r2SCAN+rVV10 gives Li on In's site in zinc-blende InP in F-43m a shortest Li–P separation, defect charge -2 of 2.39 angstrom and a Δr(Li) from the lattice site, q = -2 of 0.11 angstrom.